Task: estimate the r2SCAN+rVV10 result for K₅AlTe₄ (space group Pmmn, #59).
Answer: volume 44.1 Å³/atom

Q: What does r2SCAN+rVV10 give for Y2(OH)3F3 (space group P-6)?
A: The volume is 10.1 Å³/atom.

Task: estimate the r2SCAN+rVV10 result for Pt₃Au (space group Pm3̄m, #221).
Answer: calculated density 20.84 g cm⁻³, energy relative to competing phases 49 meV atom⁻¹, E_coh per atom 5.50 eV per atom and electronic DOS g(EF) 0.83 per eV per atom

Q: What does r2SCAN give for Ag₅Re₃O₁₂ (space group P321, #150)?
A: The formation enthalpy is -1.15 eV per atom.